{"formula": "MgHg3SeTe3", "sg": "Pmm2", "xc": "GGA-PBEsol", "G_VRH [GPa]": 13.61, "E_VRH [GPa]": 36.83, "maximum zone-centre phonon frequency ω_max of the modelled cell [cm-1]": 266.9, "Voigt-Reuss-Hill Poisson ratio ν_VRH": 0.353, "aggregate compressional wave velocity V_P [km/s]": 2.941, "shear sound speed (polycrystalline) [km/s]": 1.400}
{"formula": "Br5 Cs2 Ge1 I1", "sg": "I4mm, tetragonal", "xc": "PET-OMat-S (machine-learned potential)", "G_VRH [GPa]": 3.56, "E_VRH [GPa]": 9.27, "c11 [GPa]": 13.81, "c12 [GPa]": 4.00, "c13 [GPa]": 5.91, "c33 [GPa]": 10.96}
{"formula": "Sc4CuAg5", "sg": "Cmmm", "xc": "MACE-MPA-0 (machine-learned potential)", "G_VRH [GPa]": 35.38, "E_VRH [GPa]": 92.88, "maximum zone-centre phonon frequency ω_max of the modelled cell [cm-1]": 203.1, "energy of mixing ΔE_mix (reference states: Sc₂Ag₃ and Sc₂Cu₃, both in space group I4/mmm) [meV atom⁻¹]": 14.73, "Voigt-Reuss-Hill Poisson ratio ν_VRH": 0.312, "aggregate compressional wave velocity V_P [km/s]": 4.370}
{"formula": "Ag1 O2 Rb5 S1", "sg": "P4/mmm, tetragonal", "xc": "GGA-PBEsol", "G_VRH [GPa]": 9.82, "E_VRH [GPa]": 25.93, "c11 [GPa]": 43.83, "c12 [GPa]": 7.65, "c13 [GPa]": 14.65, "c33 [GPa]": 60.03}